Ni2NdB2C (space group No. 139) was studied in r2SCAN (remark: doubtful: the cells may be in different spin or electronic states, so their differences needn't come from the stated change), where its D(E) averaged from about 0.4 eV below to about 0.4 eV above E_F equals 0.715 states/eV per atom and its degree of spin polarisation around E_F equals 48.41 %.
A neutral Vac_Au center in Mg2Au2Ag intermetallic (space group No. 127) (calculated in a cell of 30 atoms) was studied in HSE06, where its D(E) averaged from about 0.4 eV below to about 0.4 eV above E_F equals 0.274 states/eV per atom.
A neutral Vac_Sn center in CuSnSb (copper tin antimonide) (space group No. 156) (calculated in a cell of 27 atoms) was studied in HSE06, where its D(E) averaged from about 0.4 eV below to about 0.4 eV above E_F equals 0.305 states/eV per atom.
Within r2SCAN, an Ir_Ru center (site 2 of 2) in NbRu3 intermetallic (space group No. 139) (on 1 of 24 sublattice sites) is found to have a D(E) averaged from about 0.4 eV below to about 0.4 eV above E_F of 0.993 states/eV per atom.
Ca2MgAg3 (space group P-3m1) was studied in PBEsol, where its D(E) averaged from about 0.4 eV below to about 0.4 eV above E_F equals 0.526 states/eV per atom.
Within SG4, Ge substituting for Al in Hf4NiAl (space group I422) (1 in 4) is found to have a D(E) averaged from about 0.4 eV below to about 0.4 eV above E_F of 1.088 states/eV per atom.
Within r2SCAN+rVV10+SOC, Pd2Ag5 intermetallic (space group No. 12) is found to have a D(E) averaged from about 0.4 eV below to about 0.4 eV above E_F of 0.266 states/eV per atom.
MnFe2PtCo2 (space group P2/m) was studied in r2SCAN, where its D(E) averaged from about 0.4 eV below to about 0.4 eV above E_F equals 0.522 states/eV per atom, its degree of spin polarisation around E_F equals -46.23 % and its maximum local spin moment equals 3.797 Bohr magnetons.
TiAl4 intermetallic (space group No. 87) was studied in LDA (VWN), where its D(E) averaged from about 0.4 eV below to about 0.4 eV above E_F equals 0.637 states/eV per atom.
A Pd_Ni center (9-fold site) in a sheet of TaNi2Te3 (tantalum nickel telluride) (on 1 of 12 sublattice sites) was studied in r2SCAN, where its D(E) averaged from about 0.4 eV below to about 0.4 eV above E_F equals 0.516 states/eV per atom.
Within PBEsol, Pt2Ni2CuRu3 intermetallic (space group No. 107) is found to have a D(E) averaged from about 0.4 eV below to about 0.4 eV above E_F of 1.434 states/eV per atom, a modulus of rigidity (Hill average) of 120.8 GPa, a polycrystalline Young's modulus (Hill) of 315.6 GPa, a maximum phonon frequency at Γ (simulation cell) of 236.9 cm⁻¹, a mixing enthalpy with respect to P4mm PtNiCu2 and P4mm PtNiRu2 of 111.9 meV/atom and a Poisson's ratio (Voigt–Reuss–Hill average) of 0.306.
HfScAs (hafnium scandium arsenide) (space group No. 25) was studied in r2SCAN, where its D(E) averaged from about 0.4 eV below to about 0.4 eV above E_F equals 0.662 states/eV per atom.
Within HSE06, Si substituting for Au in beta-Ti3Au (space group Pm-3n) (1 in 8) is found to have a D(E) averaged from about 0.4 eV below to about 0.4 eV above E_F of 0.589 states/eV per atom.
Zn substituting for Pd in PdSe2 (space group Pa-3) (1 in 8) was studied in HSE06, where its D(E) averaged from about 0.4 eV below to about 0.4 eV above E_F equals 0.421 states/eV per atom.
Cu substituting for Pd in CaPdRuGe2 (space group I-4m2) (1 in 5) was studied in BLYP, where its D(E) averaged from about 0.4 eV below to about 0.4 eV above E_F equals 0.465 states/eV per atom.
A neutral Vac_Mo center in CaMo2O4 (calcium molybdenum oxide) (space group No. 63) (calculated in a cell of 42 atoms) was studied in HSE06, where its D(E) averaged from about 0.4 eV below to about 0.4 eV above E_F equals 0.182 states/eV per atom.
Within r2SCAN, CaMgPt2Al2 intermetallic (space group No. 164) (remark: doubtful) is found to have a D(E) averaged from about 0.4 eV below to about 0.4 eV above E_F of 0.361 states/eV per atom.
A neutral Vac_Zr center in Hf3Zr3PdSb2 (hafnium zirconium palladium antimonide) (space group No. 157) (calculated in a cell of 27 atoms) was studied in r2SCAN+SOC, where its D(E) averaged from about 0.4 eV below to about 0.4 eV above E_F equals 0.754 states/eV per atom.
Within LAK, V2N (space group P42/mnm) is found to have a D(E) averaged from about 0.4 eV below to about 0.4 eV above E_F of 0.797 states/eV per atom.
Within HSE06, Pb substituting for Si in Y5Si3 (space group P63/mcm) (1 in 12) is found to have a D(E) averaged from about 0.4 eV below to about 0.4 eV above E_F of 0.435 states/eV per atom.
Within r2SCAN+D3(BJ), Br substituting for S (site 1 of 7) in Mo2V2S7Se (space group P1) (1 in 14) is found to have a D(E) averaged from about 0.4 eV below to about 0.4 eV above E_F of 0.417 states/eV per atom.
A vanadium-on-Co substitution (6-fold site) in Hf4Co7Ge6 (hafnium cobalt germanide) (space group No. 229) (V doping level: 14.3%) was studied in r2SCAN+SOC (remark: doubtful: the average over energy may be far from the value at the Fermi level itself, and can even change the other way), where its D(E) averaged from about 0.4 eV below to about 0.4 eV above E_F equals 0.699 states/eV per atom.
Within HSEsol, a neutral Ni_Fe center (next to 3 Co, 4 Fe, 3 Ni and 2 Pd) in Fe6Co2PdNi3 intermetallic (space group No. 10) (calculated in a cell of 24 atoms) (remark: doubtful: the cells may be in different spin or electronic states, so their differences needn't come from the stated change) is found to have a D(E) averaged from about 0.4 eV below to about 0.4 eV above E_F of 0.318 states/eV per atom, a degree of spin polarisation around E_F of -40.67 % and a net spin magnetization integrated over the cell of 47.07 Bohr magnetons.
ordered Hf0.25Zr0.75Bi (space group No. 59) was studied in r2SCAN+rVV10, where its D(E) averaged from about 0.4 eV below to about 0.4 eV above E_F equals 0.549 states/eV per atom.
Within vdW-DF3-opt2, YNiGa2 intermetallic (space group No. 63) is found to have a D(E) averaged from about 0.4 eV below to about 0.4 eV above E_F of 0.451 states/eV per atom.
Ti2GaN (titanium gallium nitride) (space group No. 194) was studied in r2SCAN+rVV10, where its D(E) averaged from about 0.4 eV below to about 0.4 eV above E_F equals 0.415 states/eV per atom.
Bi substituting for Nb in Nb3Au (space group Pm-3n) (1 in 24) was studied in GAM, where its D(E) averaged from about 0.4 eV below to about 0.4 eV above E_F equals 1.136 states/eV per atom.
Within r2SCAN+SOC, a Li_Cu center (site 2 of 3) in Ca2MgCu4Ga3 intermetallic (space group No. 21) (on 1 of 12 sublattice sites) is found to have a D(E) averaged from about 0.4 eV below to about 0.4 eV above E_F of 0.448 states/eV per atom.
ordered Co3Ga2Sn0.5Ge1.5 (space group No. 5) was studied in r2SCAN, where its D(E) averaged from about 0.4 eV below to about 0.4 eV above E_F equals 0.554 states/eV per atom and its mixing enthalpy with respect to Immm Co3Ga2Ge2 and Immm Co3Ga2Sn2 equals 19.43 meV/atom.
Within HISS, Nb substituting for Ta in TaMo6 (space group R-3) (1 in 5) is found to have a D(E) averaged from about 0.4 eV below to about 0.4 eV above E_F of 0.377 states/eV per atom.
A neutral Va_Al center in V5Al2C3 (vanadium aluminum carbide) (space group No. 166) (calculated in a cell of 40 atoms) was studied in HSE06, where its D(E) averaged from about 0.4 eV below to about 0.4 eV above E_F equals 0.415 states/eV per atom.
HfAu (space group Pmma) was studied in LDA, where its D(E) averaged from about 0.4 eV below to about 0.4 eV above E_F equals 0.977 states/eV per atom.